First-principles data

Fe₄TiSi₃ (space group P4/mmm) by TPSS (remark: doubtful: it includes the strain energy of another functional's geometry) → formation energy -0.7 eV per atom
Pb₄Sn₃Se₂Te₅ (space group R3m) by r²SCAN → formation energy -0.4 eV per atom
TiCo₄Ni (space group F-43m) by mBEEF (remark: doubtful) → formation energy -0.1 eV per atom
V2Se3Te (space group R3m) by HSE (remark: doubtful: it includes the strain energy of another functional's geometry) → formation energy -0.7 eV per atom
Pd₈Ge (space group I4/mmm) by r²SCAN+rVV10 → formation energy -0.2 eV per atom
WMo₂CrC₄ (space group Cm) by SCAN+rVV10 (remark: doubtful: it includes the strain energy of another functional's geometry) → formation energy 0.0 eV per atom
TiZnAl (space group P6₃/mmc) by r²SCAN+D3(BJ)-ATM → formation energy -0.4 eV per atom
WPtCu (space group I4mm) by r²SCAN+rVV10 → formation energy 0.1 eV per atom